A P_{Se} center (site 3 of 4) in Mn3Se4Te2 (P3m1, #156) (1 in 16) was studied in r²SCAN+rVV10, where its N(E) within ~0.4 eV of EF equals 0.346 states/eV per atom, its electron spin polarization in an energy window around EF equals 62.04 %, its net spin magnetization integrated over the cell equals 36.36 Bohr magnetons and its highest spin magnetic moment among all atomic sites equals 3.558 Bohr magnetons.
Zr substituting for W in VW2CN2 (P-6m2) (1 in 8) was studied in DFT (PBEsol), where its N(E) within ~0.4 eV of EF equals 0.216 states/eV per atom.
A Br_{S} center (4-fold site) in lacunar spinel AlS8V4 (F-43m, #216) (1 in 16) was studied in r²SCAN+D3(BJ), where its N(E) within ~0.4 eV of EF equals 0.257 states/eV per atom, its electron spin polarization in an energy window around EF equals 32.07 %, its net spin magnetization integrated over the cell equals 11.02 Bohr magnetons and its highest spin magnetic moment among all atomic sites equals 1.699 Bohr magnetons.
A neutral Y-on-Ir antisite in Y2Ir3Ga (P63/mmc) (36-atom cell) was studied in r2SCAN meta-GGA, where its N(E) within ~0.4 eV of EF equals 0.589 states/eV per atom.
Within DFT-LDA, Hf2ZrTiN2 (Amm2) is found to have a N(E) within ~0.4 eV of EF of 0.494 states/eV per atom.
A Vac_{V}^× center in Ir7V (Fm-3m, #225) (32-atom cell) was studied in DFT (PBEsol), where its N(E) within ~0.4 eV of EF equals 0.853 states/eV per atom.
Within DFT (PBEsol), a neutral Zr-on-Hf antisite in HfZrTi2Si8 (Pmm2) (48-atom cell) is found to have a N(E) within ~0.4 eV of EF of 0.270 states/eV per atom.
Within HISS, CuGeSc (P-62m, #189) is found to have a N(E) within ~0.4 eV of EF of 0.106 states/eV per atom.